Calculated properties

- CaY2SnN (P4/mmm), neutral native tin interstitial, 30-site supercell: r2SCAN+D3(BJ) average DOS within approximately ±0.4 eV of the Fermi level 0.318 states/eV per atom
- Li2Cd2In2Te5Se (P1): r2SCAN+D4 formation energy -0.73 eV per atom
- NbCu2 (P6/mmm), (11-20) surface, 6.4 Å thick: HSE12s+SOC vacuum work function 4.70 eV
- La2CrGa6 (Fm-3m), (110) surface, 6.3 Å thick: PBEsol (remark: not the ground state) average DOS within approximately ±0.2 eV of the Fermi level 0.587 states/eV per atom, spin polarization near the Fermi level 16.99 %, maximum atom-resolved spin moment 3.400 μB